Calculated properties

ωB97M-V//PBE0-D3(BJ) gives the gas-phase reaction GaCl(NH2)2 → GaCl(NH2) + NH2 (remark: not checked against measurements) a BDE_298 of 368.6 kJ/mol, a reaction Gibbs free energy at 298 K and 1 bar of 320 kJ/mol, a reaction Gibbs free energy at 500 K and 1 bar of 287 kJ/mol and a reaction Gibbs free energy at 700 K and 1 bar of 255 kJ/mol.
PBE0-D3(BJ) gives the gas-phase reaction SiF3(NHEt) → SiF3 + NHEt (remark: not checked against measurements) a BDE_298 of 448.5 kJ/mol and a reaction entropy change at 298 K, 1 bar of 171 J/(mol K).
PBE0-D3(BJ) gives the gas-phase reaction PH2(NCO) → PH2 + NCO (remark: not checked against measurements) a BDE_298 of 347.9 kJ/mol and a reaction entropy change at 298 K, 1 bar of 148 J/(mol K).
ωB97M-V//PBE0-D3(BJ) predicts that the gas-phase reaction Al(allyl)Cl2 → AlCl2 + allyl (remark: not checked against measurements) has a BDE_298 of 287.1 kJ/mol, a reaction Gibbs free energy at 298 K and 1 bar of 238 kJ/mol, a reaction Gibbs free energy at 500 K and 1 bar of 203 kJ/mol and a reaction Gibbs free energy at 700 K and 1 bar of 169 kJ/mol.
PBE0-D3(BJ) gives the gas-phase reaction Si(nPr)(NMe2)3 → Si(NMe2)3 + nPr a BDE_298 of 353.1 kJ/mol and a reaction entropy change at 298 K, 1 bar of 217 J/(mol K).
CCSD(T)//PBE0-D3(BJ) gives the gas-phase reaction VBr2 → VBr + Br (remark: the program warned about an electronic state; a large T1 diagnostic) a BDE_298 of 408.6 kJ/mol.
PBE0-D3(BJ) predicts that the gas-phase reaction TaF4(OSiMe3) → TaF4 + OSiMe3 (remark: not checked against measurements) has a BDE_298 of 508.7 kJ/mol and a reaction entropy change at 298 K, 1 bar of 170 J/(mol K).
CCSD(T)//PBE0-D3(BJ) gives the gas-phase reaction SiCl4 → SiCl3 + Cl a BDE_298 of 452.2 kJ/mol.
PBE0-D3(BJ) gives the gas-phase reaction ScCl2(SMe) → ScCl2 + SMe (remark: not checked against measurements) a BDE_298 of 348.0 kJ/mol and a reaction entropy change at 298 K, 1 bar of 151 J/(mol K).
r2SCAN-D4//PBE0-D3(BJ) predicts that the gas-phase reaction AsMe2Ph → AsMe2 + Ph (remark: not checked against measurements) has a BDE_298 of 288.7 kJ/mol.
ωB97M-V//PBE0-D3(BJ) predicts that the gas-phase reaction LaCp2(OSiMe3) → LaCp2 + OSiMe3 (remark: not checked against measurements) has a BDE_298 of 551.5 kJ/mol, a reaction Gibbs free energy at 298 K and 1 bar of 508 kJ/mol, a reaction Gibbs free energy at 500 K and 1 bar of 474 kJ/mol and a reaction Gibbs free energy at 700 K and 1 bar of 440 kJ/mol.
r2SCAN-D4//PBE0-D3(BJ) gives the gas-phase reaction Zr(NiPr2)4 → Zr(NiPr2)3 + NiPr2 (remark: not checked against measurements; the functionals disagree widely) a BDE_298 of 296.8 kJ/mol.
ωB97M(2)//PBE0-D3(BJ) predicts that the gas-phase reaction AuCl(C2Me2) → AuCl + butyne (C2Me2: 2-butyne, butyne: 2-butyne) (remark: this method missed its lab check) has a BDE_298 of 203.0 kJ/mol.
ωB97M-V//PBE0-D3(BJ) gives the gas-phase reaction HfFCl3 → HfFCl2 + Cl (remark: not checked against measurements) a BDE_298 of 506.3 kJ/mol, a reaction Gibbs free energy at 298 K and 1 bar of 464 kJ/mol, a reaction Gibbs free energy at 500 K and 1 bar of 435 kJ/mol and a reaction Gibbs free energy at 700 K and 1 bar of 407 kJ/mol.
PBE0-D3(BJ) gives the gas-phase reaction SnH2Et2 → SnHEt2 + H a BDE_298 of 305.5 kJ/mol and a reaction entropy change at 298 K, 1 bar of 122 J/(mol K).
PBE0-D3(BJ) gives the gas-phase reaction Si(nPr)4 → Si(nPr)3 + nPr a BDE_298 of 352.9 kJ/mol and a reaction entropy change at 298 K, 1 bar of 214 J/(mol K).
r2SCAN-D4//PBE0-D3(BJ) gives the gas-phase reaction GeMe(NH2)3 → Ge(NH2)3 + Me a BDE_298 of 291.6 kJ/mol.
CCSD(T)//PBE0-D3(BJ) predicts that the gas-phase reaction SiH3(CH2SiMe3) → SiH3 + CH2SiMe3 has a BDE_298 of 365.9 kJ/mol.
PBE0-D3(BJ) predicts that the gas-phase reaction BMe2(NC4H8) → BMe2 + NC4H8 (NC4H8: pyrrolidino) (remark: not checked against measurements) has a BDE_298 of 497.3 kJ/mol and a reaction entropy change at 298 K, 1 bar of 196 J/(mol K).
r2SCAN-D4//PBE0-D3(BJ) gives the gas-phase reaction Ru(PF3)5 → Ru(PF3)4 + PF3 (remark: this method missed its lab check) a BDE_298 of 184.5 kJ/mol.
CCSD(T)//PBE0-D3(BJ) predicts that the gas-phase reaction GeHF3 → GeHF2 + F has a BDE_298 of 540.7 kJ/mol.
PBE0-D3(BJ) predicts that the gas-phase reaction Co(acac)(C2H4)2 → Co(acac)(C2H4) + C2H4 (acac: acetylacetonato) (remark: this method missed its lab check; a ground state's spin is unsure) has a BDE_298 of 55.5 kJ/mol and a reaction entropy change at 298 K, 1 bar of 165 J/(mol K).
PBE0-D3(BJ) predicts that the gas-phase reaction BHF2 → BF2 + H (remark: not checked against measurements) has a BDE_298 of 435.2 kJ/mol and a reaction entropy change at 298 K, 1 bar of 117 J/(mol K).
PBE0-D3(BJ) predicts that the gas-phase reaction Ta(OMe)5 → Ta(OMe)4 + OMe (remark: not checked against measurements) has a BDE_298 of 406.6 kJ/mol and a reaction entropy change at 298 K, 1 bar of 189 J/(mol K).